Calculated properties

Within r²SCAN+rVV10, the reaction C8H11O2Si* + H2O → C8H12O3Si + H* at a full inhibitor layer of trimethoxy(phenyl)silane (bound by SiPh(OMe)3 + H* → SiC8H11O2* + CH4O; 2.1 per nm²) on amorphous SiO2 with 4.1 OH/nm² (1.45 nm² cell) (remark: one patch of a glass that a learned potential made; the slab has a lower form) is found to have a net Bader charge of the reacting Si atom at the TS of 3.22 e and a net Bader charge of the reacting H atom at the TS of 0.66 e.